Computed values

Within r²SCAN+rVV10, the reaction O-SnBr3* + H2O → O-SnBr2(OH)* + HBr (co-reactant's ligand exchange; following O-H* + SnBr4 → O-SnBr3* + HBr; the grafted Sn is bonded to two O of the surface) on amorphous InGaZnO$_{4}$ with 6.9 OH/nm² (A = 1.16 nm² per surface cell) (remark: one patch of a glass that a learned potential made) is found to have an interatomic distance of the newly created Sn-O bond in the reaction product of 1.96 Å.